First-principles data

Compound & Space group & Method & ΔH$_f$ [eV atom⁻¹] \\
\hline
Hg3BeSeTe3 & Pmm2 & hybrid DFT (HSE06) & -0.31 \\